Cu2MgSnTe4 (I-42m) was studied in strained cells' stresses (r²SCAN+rVV10), where its longitudinal modulus, as AMSET was given it equals 76 GPa.